DFT results

- Heusler Co2MnGa (space group Fm-3m), uniaxial strain ∥ [111]: +4.5%: PBEsol mean density of states in a window of roughly ±0.2 eV centred on EF 0.591 states/eV per atom, mean carrier speed at the Fermi energy 1.896 10⁵ m/s, degree of spin polarisation around EF 70.99 %, largest on-site spin moment 2.683 μ_B, E_strain 23.66 meV/atom, uniaxial stress (tension positive) 14.17 GPa; vs lab value: unstrained Co2MnGa (L21, Fm-3m): ordered moment 3 μB (for Mn)
- Pd2AuZn6 (space group P-62m): WC mean density of states in a window of roughly ±0.2 eV centred on EF 0.305 states/eV per atom